Crystal  Space group  Theory  Result
C10H14Cd2Cl4CuN4O8  P-1, no. 2  r²SCAN+rVV10  mean Bader basin volume (Cl) 31.5 Å³
Lu3ScO6  R-3, no. 148  r2SCAN meta-GGA  bulk over shear modulus 2.23; longitudinal sound speed 5.69 km/s; transverse sound speed 3.02 km/s; mean sound speed 3.37 km/s; Debye temperature 423 K; minimum lattice thermal conductivity 1.2 W/(m K)
AgCuO2  P6_3/mmc, no. 194  r2SCAN meta-GGA  electron density of states mass 2.8 m_e; effective density of conduction states at 300 K 1.2e+20 per cm³; distance to the next conduction band of its spin 1.14 eV; hole mass 0.66 m_e; hole density of states mass 2.2 m_e; effective density of valence states at 300 K 8.2e+19 per cm³
Ca3SiO  Imma, no. 74  r2SCAN meta-GGA  electron density of states mass 0.32 m_e; effective density of conduction states at 300 K 4.5e+18 per cm³; distance to the next conduction band 0.00 eV; hole mass 0.16 m_e; hole density of states mass 0.33 m_e; effective density of valence states at 300 K 4.7e+18 per cm³